Calculations on a (0 1 0) slab of monoclinic ordered BiSbSe1.5Te1.5 (Cm, No. 8) (8.4 Å thick layer) with GGA-PBE yield a surface energy of 0.19 J/m2.

With GGA-PBE, we obtain for the (100) surface of YSc5N6 (C2/m) (14.6 Å film) a surface energy of 2.66 J/m2.

With PET-MAD-S 1.6 (machine-learned potential), we obtain for a (1 0 0) slab of tetragonal RuCuAl4 (I422, No. 97) (5.9 Å thick layer) a surface energy of 1.93 J/m2.

With GGA-PBE, we obtain for a (1 1 0) slab of cubic VNiSi (F-43m, No. 216) (7.8 Å thick layer) a surface energy of 1.92 J/m2.

Calculations on a (0001) slab of alpha-quartz-type carbon dioxide (7.7 Å thick layer) with GGA-PBE (remark: doubtful: it includes the strain energy of another functional's geometry) yield a surface energy of -1.15 J/m2.

Calculations on a (10-10) slab of hexagonal KMgSb (P6_3mc, No. 186) (8.3 Å thick layer) with GGA-PBEsol yield a surface energy of 0.35 J/m2.

Calculations on a (10-10) slab of rhombohedral ZrTaB2 (R-3m, No. 166) (4.8 Å thick layer) with PET-MAD-S 1.6 (machine-learned potential) yield a surface energy of 2.72 J/m2.

Calculations on a (1 0 0) slab of tetragonal Li2CrF6 (P4_2/mnm, No. 136) (4.6 Å thick layer) with PET-OMat-S (machine-learned potential) yield a surface energy of 0.76 J/m2.

With PET-MAD-S 1.6 (machine-learned potential), we obtain for the (101) surface of γ-ZrH (P42/mmc) (8.2 Å film) a surface energy of 1.58 J/m2.

With MACE-MPA-0 (machine-learned potential), we obtain for a (1 1 0) slab of tetragonal CoCu3 (P4/mmm, No. 123) (3.5 Å thick layer) a surface energy of 1.60 J/m2.

With GGA-PBE, we obtain for the (010) surface of PtPd2Ni3Si3 (Amm2) (10.6 Å film) a surface energy of 1.65 J/m2.

Calculations on a (1 0 0) slab of monoclinic NbMnGe4 (C2/m, No. 12) (8.4 Å thick layer) with GGA-PBE yield a surface energy of 0.86 J/m2.

With GGA-PBEsol, we obtain for a (11-20) slab of trigonal Sc3C2F (P-3m1, No. 164) (6.6 Å thick layer) a surface energy of 2.09 J/m2.

With PET-OMat-S (machine-learned potential), we obtain for the (0001) surface of Ce2O3 (P-3m1) (11.9 Å film) a surface energy of 0.63 J/m2.

Calculations on a (0 1 0) slab of orthorhombic HfTiC (Cmmm, No. 65) (11.5 Å thick layer) with r2SCAN meta-GGA yield a surface energy of 2.69 J/m2.

Calculations on a (1 0 0) slab of orthorhombic zirconia (Pca2_1, No. 29) (8.0 Å thick layer) with GGA-PBEsol (remark: doubtful: it includes the strain energy of another functional's geometry) yield a surface energy of 1.38 J/m2. In the lab, ZrO2 (monoclinic, P21/c) shows a mean surface energy of 3.4 J/m² (surface enthalpy, anhydrous surface, averaged over facets, calorimetry on nanoparticles).

Calculations on a (0 0 1) slab of Pt2Mo-type VNi2 (Immm, No. 71) (3.8 Å thick layer) with GGA-PBE (remark: doubtful: it includes the strain energy of another functional's geometry) yield a surface energy of 2.66 J/m2.

With MACE-MPA-0+D3(BJ) (machine-learned potential), we obtain for a (0 0 1) slab of monoclinic Ga2Al2SiO8 (C2/m, No. 12) (22.4 Å thick layer) a surface energy of 1.72 J/m2.

With GGA-PBE, we obtain for a (0 1 0) slab of orthorhombic PdAuSn8 (C222, No. 21) (11.6 Å thick layer) (remark: doubtful: it includes the strain energy of another functional's geometry) a surface energy of 0.37 J/m2.

Calculations on a (1 0 0) slab of orthorhombic NaGeNO (Pca2_1, No. 29) (5.6 Å thick layer) with MACE-MPA-0+D3(BJ) (machine-learned potential) yield a surface energy of 1.20 J/m2.

With GGA-PBE, we obtain for a (1 1 0) slab of orthorhombic WReB (Fmmm, No. 69) (4.0 Å thick layer) a surface energy of 3.12 J/m2.

With GGA-PBE, we obtain for a (1 1 1) slab of cubic TeS3 (Im-3m, No. 229) (8.0 Å thick layer) a surface energy of 0.02 J/m2.

Calculations on a (11-20) slab of rhombohedral Be3CdS3Se (R3m, No. 160) (3.6 Å thick layer) with GGA-PBEsol yield a surface energy of 0.25 J/m2.

Calculations on a (11-20) slab of rhombohedral TlYS2 (R-3m, No. 166) (4.0 Å thick layer) with vdW-DF-C09 yield a surface energy of 0.75 J/m2.

Calculations on a (11-20) slab of A-type yttrium oxide (11.0 Å thick layer) with revPBE (remark: doubtful: it includes the strain energy of another functional's geometry) yield a surface energy of 1.23 J/m2. In the lab, Y2O3 (cubic, Ia-3) shows a mean surface energy of 1.66 J/m² (surface enthalpy).

With GGA-PBEsol, we obtain for the (110) surface of TiVN2 (P4/mmm) (8.3 Å film) a surface energy of 1.30 J/m2.

Calculations on a (1 1 0) slab of NaCl-type barium selenide (9.3 Å thick layer) with GGA-PBE (remark: doubtful: it includes the strain energy of another functional's geometry) yield a surface energy of 0.57 J/m2.

Calculations on a (0 1 0) slab of monoclinic lithium metaborate (P2_1/c, No. 14) (8.7 Å thick layer) with PET-OMat-S (machine-learned potential) yield a surface energy of 0.58 J/m2.

With GGA-PBE, we obtain for a (1 1 0) slab of quaternary Heusler VFeCoSi (6.0 Å thick layer) a surface energy of 2.16 J/m2.

With GGA-PBEsol, we obtain for a (11-20) slab of trigonal InGaNSb (P3m1, No. 156) (7.8 Å thick layer) a surface energy of 0.22 J/m2.

Calculations on a (11-20) slab of hexagonal Nb2CN (P-6m2, No. 187) (6.0 Å thick layer) with optB88-vdW (remark: doubtful: it includes the strain energy of another functional's geometry) yield a surface energy of 3.03 J/m2.

Calculations on a (11-20) slab of PbSb2O6-type strontium metaantimonate (P-31m, No. 162) (8.0 Å thick layer) with PET-OMat-S (machine-learned potential) yield a surface energy of 1.16 J/m2.